r2SCAN on HSE06 geometries gives a N–La defect pair (N<sub>O</sub>–La<sub>Zr</sub>) in monoclinic ZrO<sub>2</sub> in P2<sub>1</sub>/c (charge +1, spin 1/2, on the O site with 3 Zr at a mean 2.09 Å, about C1 symmetry, nucleus: Zr with 6 O at 2.06 to 2.29 Å and 1 N at 2.31 Å, 2.31 Å from the atom with the most spin) (remark: the isotropic part lacks core polarization; in a test radical the isotropic part was over 25% off the all-electron value) an anisotropic component (A∥ − A<sub>iso</sub>)/2 of the ⁹¹Zr hyperfine tensor of 0.71 MHz. hybrid DFT (HSE06) gives a Ta–Ga defect pair (Ta<sub>Hf</sub>–Ga<sub>Hf</sub>) in hafnium zirconium oxide (HfZrO<sub>4</sub>) in Pc (polar orthorhombic phase, Hf and Zr in alternate (001) planes, charge -1, spin 1/2, about C1 symmetry, nucleus: Zr with 7 O at 2.08 to 2.29 Å, 3.39 Å from the atom with the most spin) (remark: hardly checked against measurements for such a metal; the isotropic part lacks core polarization) an anisotropic component (A∥ − A<sub>iso</sub>)/2 of the ⁹¹Zr hyperfine tensor of 0.62 MHz.